Computed values

We ran DFT-r2SCAN on Li2Ta2SeTe3 [P3m1] (remark: doubtful) and found that its CBM effective mass is 0.40 m₀.
When TiCr2AlC2 [P63/mmc] is calculated with DFT-r2SCAN, the K0 is 156 GPa.
When V6GaIr [Pm-3] is calculated with DFT-PBEsol, the mean atomic volume is 13.2 Å³/atom.
When SrGa2 (strontium digallide) [P6/mmm] is calculated with DFT-r2SCAN (remark: without LO-TO splitting), the highest optical phonon frequency at Γ is 220 cm⁻¹.
We ran r²SCAN+D3(BJ) on CS2 [P42/mnm] (at 2 GPa) and found that its theoretical band-gap energy is 2.53 eV.
In the lab, unstrained YVO4 (I41/amd) shows a band gap of 3.7 eV (host lattice of activated phosphor). We ran DD-RSH-CAM on scheelite-type yttrium orthovanadate [I4_1/a] (uniaxially strained by -4.5% along [001], zero transverse strain) and found that its theoretical band-gap energy is 5.74 eV.
We ran evGW@r²SCAN on C18Br6 [Fdd2] (under 4.5 GPa) and found that its theoretical direct gap Eg,dir is 2.443 eV.
When Sn4Si7C [Pm] is calculated with PET-OMAD-S (machine-learned potential) (remark: without LO-TO splitting), the highest optical phonon frequency at Γ is 681 cm⁻¹.